Computed values

## Ti2Pt2Pd (#127)
r²SCAN+SOC results
remark: doubtful: it includes the strain energy of another functional's geometry
energy of formation: -0.85 eV per atom

## RuPt (#166)
LDA results
remark: doubtful: it includes the strain energy of another functional's geometry
energy of formation: 0.11 eV per atom

## HfZrTi2S4Se4 (#12)
vdW-DF2 results
energy of formation: -1.41 eV per atom

## InBP2 (P3m1)
r2SCAN results
energy of formation: 0.07 eV per atom

## Hf4CuZn (#124)
PBEsol results
energy of formation: -0.11 eV per atom

## MgHgGa2Al2S6Se2 (#1)
WC results
remark: doubtful: it includes the strain energy of another functional's geometry
energy of formation: -0.89 eV per atom

## Mo2STe3 (Pmn21)
HSE06 results
remark: doubtful: it includes the strain energy of another functional's geometry
energy of formation: -0.46 eV per atom

## LaY3Au4Ge4 (#12)
PET-OMAD-S (machine-learned potential) results
energy of formation: -0.89 eV per atom

## Ag3Cu4 (#107)
PBEsol results
energy of formation: 0.07 eV per atom

## ordered In0.5Ga0.5Se (#12), 2D sheet, 1 layer thick
SCAN+rVV10 results
remark: doubtful: it includes the strain energy of another functional's geometry
energy of formation: -0.54 eV per atom

## Zr2N2O (#139)
LDA results
remark: doubtful: it includes the strain energy of another functional's geometry
energy of formation: -2.43 eV per atom

## LaY3LuP5 (Cm)
PBEsol results
energy of formation: -1.62 eV per atom

## Sr3SnGe2F18 (#155)
LAK results
remark: doubtful: it includes the strain energy of another functional's geometry
energy of formation: -3.40 eV per atom

## AuCuNi3Sn2 (Cm)
PET-OMat-S (machine-learned potential) results
energy of formation: -0.02 eV per atom

## Ta5W4Zn (P4/mmm)
PBEsol results
energy of formation: -0.07 eV per atom

## Ti4AlN3 MAX phase
SCAN results
energy of formation: -1.67 eV per atom

## Ag2TlAlS4 (#82)
PBEsol results
energy of formation: -0.45 eV per atom

## trigonal Li2ZrF6
PET-MAD-S 1.6 (machine-learned potential) results
energy of formation: -3.71 eV per atom

## Y2Co2IrRh (#12)
r2SCAN results
remark: not the ground state; doubtful
energy of formation: -0.56 eV per atom

## AgCuSn (I4/mmm)
PET-OMAD-S (machine-learned potential) results
energy of formation: 0.02 eV per atom

## Sr3CoC3P3 (P63/m)
r²SCAN+rVV10 results
energy of formation: -0.31 eV per atom

## WMo2STe4Se (Cm)
r²SCAN+rVV10 results
energy of formation: -0.42 eV per atom

## InSnSb (#156)
SevenNet-l3i5 (machine-learned potential) results
energy of formation: -0.01 eV per atom

## Cs2LiSb (Cmcm)
SG4 results
remark: doubtful: it includes the strain energy of another functional's geometry
energy of formation: -0.42 eV per atom

## Ca3Pd2Ag (#123)
PET-OMat-S (machine-learned potential) results
energy of formation: -0.57 eV per atom

## LiSrBi (#62)
PBEsol results
energy of formation: -0.88 eV per atom

## SrCdH4F8 (F222)
r2SCAN results
energy of formation: -2.42 eV per atom

## TiCo2Al2 (#160)
BLYP results
remark: doubtful: it includes the strain energy of another functional's geometry
energy of formation: -0.18 eV per atom

## YAuSi (#186)
PET-OMAD-S (machine-learned potential) results
energy of formation: -0.90 eV per atom

## Nb5B2P (#140)
HSE06 results
energy of formation: -0.95 eV per atom

## MgZnCd3STe4 (#9)
revTPSS results
remark: doubtful: it includes the strain energy of another functional's geometry
energy of formation: -0.51 eV per atom

## NiAuSn2 (Pmmn)
LDA results
remark: doubtful: it includes the strain energy of another functional's geometry
energy of formation: -0.21 eV per atom